Computed values

compound  space group  system  functional  result  measured
MgZnO2  P-4m2  -  r2SCAN meta-GGA  computed bandgap 2.53 eV  Mg0.5Zn0.5O (alloy): band gap = 4.5 eV (film)
orthorhombic FeAsCl  Pmn2₁  neutral As vacancy, supercell size: 24 atoms  GGA-PBEsol  computed ε(lowest unoccupied) − ε(highest occupied) 0.017 eV  -
cuprite (cuprous oxide)  -  (111) facet, slab thickness = 7.5 Å  GGA-PBE  computed smallest direct gap 0.537 eV  bulk Cu2O (Pn-3m): band gap = 2.17 eV (300 K, direct)
Pd₂Au₃  -  (100)-cut slab, around 8 Å thick, {211} surface in the parent cubic setting  GGA-PBEsol  E_vac − EF 5.15 eV  -